Computed values

formula  space group  theory  states at Fermi level with spin-orbit coupling [per eV per atom]
Sc4AuGa3  Pmm2  r2SCAN  0.64